DFT results

According to PET-OMat-S (machine-learned potential), the (100) surface of In4AlP4Sb in I-4m2 (4.2 Å film) has a surface energy γ of 0.44 J/m2.